Simulation summary

HSE06 run on Cu2O (Pn-3m), Sc on Cu's site finished: Sc–O nearest-neighbour bond length for charge +2 = 1.98 Å, magnitude of the Sc displacement from its lattice site for defect charge +2 = 1.24 Å, Sc–O nearest-neighbour bond length for charge +1 = 2.00 Å, magnitude of the Sc displacement from its lattice site for defect charge +1 = 1.21 Å, Sc–O nearest-neighbour bond length for charge 0 = 2.00 Å, magnitude of the Sc displacement from its lattice site for defect charge 0 = 1.18 Å